Calculated properties

compound  space group  case  functional  result
Au3LaSr  No. 63  (001) surface, film 9.1 angstroms in thickness  WC  work function φ 2.7 eV
SnTi2  No. 139  neutral interstitial O, 27-atom supercell, Sn-rich conditions  r2SCAN+D3(BJ)  energy of formation -4.8 eV
IrMgP  No. 157  neutral P monovacancy (next to 6 Ir and 3 Mg), simulation box of 27 atoms  DFT (r2SCAN)  DOS within ~0.4 eV of E_F 0.236 states/eV per atom
α-bismuth telluride  -  two-dimensional structure, 3L  DFT (LDA)  CBM effective mass 0.08 m_0